## rubidium mercury indium bromide (RbHgInBr4) (C2/m)
r²SCAN+rVV10 results
EFG V_zz (Hg): -4.49 ×10²¹ V/m²
electric field gradient asymmetry η at the mercury nucleus: 0.35

## ruthenium osmium antimonide (RuOsSb4) (P2/m), 189Os Mössbauer effect
r²SCAN results
Os quadrupole coupling constant: 24.71 mm/s
EFG V_zz (Os): 34.7 ×10²¹ V/m²
electric field gradient asymmetry η at the osmium nucleus: 0.64

## cesium gadolinium yttrium sulfide (Cs2GdYS4) (P-3m1)
r²SCAN + spin-orbit coupling results
orbital moment per Gd atom for M ∥ [0.07 0.13 1]: 0.018 μ_B
local orbital moment on Gd for spin quantisation along the a axis: 0.017 μ_B

## La2Ir2Al intermetallic (Immm)
r²SCAN results
magnitude of the Ir quadrupole coupling constant: 639 MHz
highest NQR transition frequency for Ir: 356 MHz